DFT results

We ran DFT (r2SCAN) on Ta impurity at the fcc Cu Σ9 (114)[1-10] symmetric tilt GB (0.92 solute atoms per nm²) (remark: this method missed its lab check; a lower structure may exist) and found that its energy change on moving the solute from its most stable bulk Cu site to the most stable segregation site (negative if bound) is -0.60 eV.

We ran DFT (PBEsol) on diffusion of B along the coincidence interface between Cu(111) and N-terminated TiN(111) (matched at 4:3 surface cells, rotated by 30°, TiN strained by -2.4% and -2.4%) (remark: the same calculation in r2SCAN missed its lab check; an idealized interface) and found that its ΔE_seg (reference: most stable solute site in bulk Cu, negative = segregation favored) is -1.49 eV.